Calculated properties

Rb2GdScO4 [No. 10] was studied in r2SCAN+rVV10, where its E_form equals -2.9 eV atom⁻¹.

Rb11Al10Si10 [I4/m] was studied in r2SCAN+rVV10, where its E_form equals -0.1 eV atom⁻¹.

(CH4)(S8) [No. 85] was studied in r2SCAN+D4, where its E_form equals -0.1 eV atom⁻¹.

La23EuCu23ZnBi32 [No. 1] was studied in r2SCAN+rVV10, where its E_form equals -0.8 eV atom⁻¹.

Al8Cr3Te16 [No. 164] was studied in r2SCAN+rVV10, where its E_form equals -0.5 eV atom⁻¹.

LuYSc2O6 [No. 148] was studied in r2SCAN, where its E_form equals -3.8 eV atom⁻¹.

Within r2SCANh, TlAg47S24 [No. 10] is found to have an E_form of -0.2 eV atom⁻¹.

B1 CdSe was studied in r2SCAN+rVV10, where its E_form equals -0.7 eV atom⁻¹. As measured, CdSe (α, P63mc) has a formation enthalpy of -141.9 kJ/mol (298.15 K, from vapour pressure at 813-1013 K, Knudsen effusion).

Within r2SCAN, Ca12Al14O33 [No. 1] is found to have an E_form of -3.3 eV atom⁻¹. In experiments on Ca12Al14O33 (mayenite, I-43d), the formation enthalpy is -19431 kJ/mol (298 K).

Within r2SCAN, Pb2ZnSi2O7 [P-421m] is found to have an E_form of -2.3 eV atom⁻¹.

MnCu4O2 [No. 148] was studied in r2SCAN, where its E_form equals -0.8 eV atom⁻¹.

ZrTa2N4 [Cmcm] was studied in r2SCAN, where its E_form equals -1.4 eV atom⁻¹.

CaTi3VSiN3 [No. 63] was studied in r2SCAN, where its E_form equals -1.4 eV atom⁻¹.

VW4Pb [No. 129] was studied in r2SCAN, where its E_form equals 0.1 eV atom⁻¹.

Rb4Hf4SnO12 [P-3m1] was studied in r2SCAN, where its E_form equals -2.9 eV atom⁻¹.

Hf6O [No. 148] was studied in r2SCAN, where its E_form equals -0.9 eV atom⁻¹.

Rb3Mg3CH3Br8 [No. 40] was studied in r2SCAN+rVV10, where its E_form equals -1.4 eV atom⁻¹.

Within r2SCAN+rVV10, NiRhAl2 [Fm-3m] is found to have an E_form of -0.9 eV atom⁻¹.

Pd12Cu3Sn4 [No. 220] was studied in r2SCAN, where its E_form equals -0.3 eV atom⁻¹.

Within r2SCAN, MnFeCoSb [P21/m] is found to have an E_form of 0.0 eV atom⁻¹.

AgIn5Se8 [No. 216] was studied in r2SCAN+rVV10, where its E_form equals -0.6 eV atom⁻¹.

P2S7 [P-1] was studied in r2SCAN+D4, where its E_form equals -0.2 eV atom⁻¹.

Within r2SCAN, LaNiSn [No. 62] is found to have an E_form of -0.6 eV atom⁻¹.

Within r2SCAN+rVV10, RbIn9As8Te2 [No. 115] is found to have an E_form of -0.5 eV atom⁻¹.

GaAlO2 [No. 33] was studied in r2SCAN, where its E_form equals -2.3 eV atom⁻¹.

Bi7Se11 [No. 166] was studied in optB88-vdW, where its E_form equals -0.3 eV atom⁻¹.

Fe11Ti(PO4)8 [No. 1] was studied in r2SCAN+U, where its E_form equals -2.2 eV atom⁻¹.

TiZn16Sn8Si7P32 [No. 81] was studied in r2SCANh, where its E_form equals -0.3 eV atom⁻¹.

Within r2SCAN, CuHf3S6 [No. 157] is found to have an E_form of -1.6 eV atom⁻¹.

Within r2SCAN, Hf5BN3 [R3m] is found to have an E_form of -1.4 eV atom⁻¹.

Within HSE06, Cu3ZnInSnO6 [No. 5] is found to have an E_form of -1.2 eV atom⁻¹.

Within r2SCAN, low-temperature monoclinic BaBiO3 [No. 14] is found to have an E_form of -2.0 eV atom⁻¹.